Simulation summary

With r²SCAN, we obtain for Y3NiSn3Ge2 (P-62m) a spectral width of the hyperbolic regime of 0.00 eV and an average interband ε₂ between 800 and 2500 nm of 36.

With r²SCAN, we obtain for strontium zinc silicide (Sr$_{2}$Zn$_{2}$Si) (No. 12) a spectral width of the hyperbolic regime of 0.00 eV and an average interband ε₂ between 800 and 2500 nm of 22.